a parallel bilayer of MoSi2N4 midway between AbBcBbA BcCaCcB and AbBcBbA CaAbAaC stacking, at -4% biaxial strain, sites lettered from the bottom, anions in capitals by HSE06-D3(BJ) on r2SCAN+rVV10 geometries (remark: not checked against measurements; sensitive to the layer spacing, which this method didn't relax) => ΔE w.r.t. AbBcBbA BcCaCcB stacking 12.21 meV per unit cell
a parallel bilayer of WSi2N4 in AbBcBbA AbBcBbA stacking, at -2% biaxial strain, sites lettered from the bottom, anions in capitals by r2SCAN+rVV10 (remark: not checked against measurements) => ΔE w.r.t. AbBcBbA BcCaCcB stacking 57.38 meV per unit cell, interlayer gap Δz between the interfacial atomic planes 3.447 Å
bilayer of WSiGeN4 (N-Si-N-W-N-Ge-N from the bottom) on WSi2N4 in AbBcBbA AbBcBbA stacking, stacking sequence read from the bottom up, capital letters denote anions, lattice-matched by strain by optB86b-vdW (remark: not checked against measurements) => ΔE w.r.t. AbBcBbA BcCaCcB stacking 62.01 meV per unit cell, interlayer gap Δz between the interfacial atomic planes 3.480 Å, dipole potential step (upper vacuum relative to lower vacuum) -542.3 mV